DFT results

According to MACE-MPA-0 (machine-learned potential), the (001) surface plane of MnP-type NiSi [Pnma] (film 8.4 angstroms in thickness) has an E$_{surf}$ of 1.9 J/m^2.
At the GGA-PBEsol level, the (11$\bar{2}$0) surface plane of NbTiN$_{2}$ [P3m1] (film 6.4 angstroms in thickness) (remark: doubtful: it includes the strain energy of another functional's geometry) shows an E$_{surf}$ of 1.6 J/m^2.
At the MACE-MPA-0 (machine-learned potential) level, the (010) surface plane of Pt2Mo-type Ni$_{2}$V (film 3.5 angstroms in thickness) shows an E$_{surf}$ of 2.6 J/m^2.
According to MACE-MPA-0 (machine-learned potential), the (010) surface plane of GaV$_{3}$ [Cmmm] (film 4.2 angstroms in thickness) has an E$_{surf}$ of 1.8 J/m^2.
At the GGA-PBE level, the (100) surface of SiGeO4 [P21] (8.8 Å film) shows an E$_{surf}$ of 1.2 J/m^2.
At the MACE-MPA-0 (machine-learned potential) level, the (010) surface plane of WHfO$_{4}$ [Pmmm] (film 3.4 angstroms in thickness) shows an E$_{surf}$ of 1.4 J/m^2.
At the GGA-PBE level, the (100) surface plane of ordered PdGe$_{0.5}$Si$_{0.5}$ [Pmn2$_{1}$] (film 5.2 angstroms in thickness) (remark: doubtful: it includes the strain energy of another functional's geometry) shows an E$_{surf}$ of 1.1 J/m^2.
According to MACE-MPA-0 (machine-learned potential), the (001) surface of Ru2Pt [Immm] (8.3 Å film) has an E$_{surf}$ of 3.1 J/m^2.
At the GGA-PBE level, the (0001) surface of α-quartz SiO2 [P3121] (12.7 Å film) (remark: doubtful: it includes the strain energy of another functional's geometry) shows an E$_{surf}$ of 2.3 J/m^2. Experiment gives SiO2 (quartz, P3121) a mean surface energy of 0.78 J/m² (powder).
At the EAM (force field) level, the (110) surface plane of CsCl-type WTa (film 6.9 angstroms in thickness) shows an E$_{surf}$ of 2.2 J/m^2.
According to GGA-PBE, the (100) surface plane of ordered Zr$_{0.5}$Ti$_{0.5}$Si [Pmn2$_{1}$] (film 5.6 angstroms in thickness) has an E$_{surf}$ of 1.8 J/m^2.
At the PBE+D3(BJ) level, the (010) surface plane of Al$_{2}$GeSiO$_{7}$ [Cm] (film 3.9 angstroms in thickness) (remark: doubtful: it includes the strain energy of another functional's geometry) shows an E$_{surf}$ of 2.3 J/m^2.